Computed values

EV93 predicts that P substituting for Se in Zr3S4Se2 [P-3m1] (1 in 14) has a calculated largest energy gap near the Fermi level of 0.528 eV and a calculated gap between the highest occupied and lowest unoccupied levels of 0.000 eV. r2SCAN predicts that neutral V_Ge (site 2 of 4) in Ge2Si [C2, #5] (24-atom cell) has a mean outward NN displacement Δr around the defect of 0.210 angstrom and a largest atomic shift in the host crystal of 0.887 angstrom.